Calculated properties

CuAl2 [I4/mcm], interstitial N next to a vacancy of Al
functional: DFT-r2SCAN
remark: not checked against measurements
E_f − E_f,min for N sites, Cu-rich limit bounded by zero native defect formation energy: 0.80 eV
E_f − E_f,min for N sites, Al-rich limit bounded by zero native defect formation energy: 1.24 eV
defect formation energy relative to the lowest-energy N site, with chemical potentials halfway between their extremes: 1.02 eV

Al3Hf [#139], N interstitial neighboring a vacant Hf site, Al3Ti-type structure
functional: RPBE
remark: not checked against measurements
E_f − E_f,min for N sites, Al-rich limit bounded by zero native defect formation energy: 0.10 eV
E_f − E_f,min for N sites, Hf-rich limit bounded by zero native defect formation energy: 2.26 eV
defect formation energy relative to the lowest-energy N site, with chemical potentials halfway between their extremes: 1.18 eV

CaSi2 [R-3m], interstitial N next to a vacancy of Ca, in a hole beside the vacant site
functional: RPBE
remark: not checked against measurements; probably only metastable against splitting into two defects
E_f − E_f,min for N sites, Ca-rich limit bounded by zero native defect formation energy: 2.90 eV
E_f − E_f,min for N sites, Si-rich limit bounded by zero native defect formation energy: 0.64 eV
defect formation energy relative to the lowest-energy N site, with chemical potentials halfway between their extremes: 1.77 eV

Al2Ca [#227], N interstitial neighboring a vacant Ca site
functional: DFT-r2SCAN
remark: not checked against measurements; a host atom left its site as it relaxed
E_f − E_f,min for N sites, Al-rich limit bounded by zero native defect formation energy: 0.68 eV
E_f − E_f,min for N sites, Ca-rich limit bounded by zero native defect formation energy: 2.96 eV
defect formation energy relative to the lowest-energy N site, with chemical potentials halfway between their extremes: 1.82 eV

Pt2Si [I4/mmm], rearranged defect that began as N on Pt's site
functional: DFT-r2SCAN
remark: not checked against measurements; a host atom left its site as it relaxed
E_f − E_f,min for N sites, Pt-rich limit bounded by zero native defect formation energy: 0.12 eV
E_f − E_f,min for N sites, Si-rich limit bounded by zero native defect formation energy: 0.00 eV
defect formation energy relative to the lowest-energy N site, with chemical potentials halfway between their extremes: 0.00 eV